First-principles data

When V3W2Mo3 (space group Immm) is calculated with r2SCAN, the spectral extent of optical hyperbolicity is 0.00 eV and the average interband ε₂ between 800 and 2500 nm is 48.
We ran r2SCAN on Ba3PdIn (space group C2/m) and found that its formation energy is -0.43 eV atom⁻¹.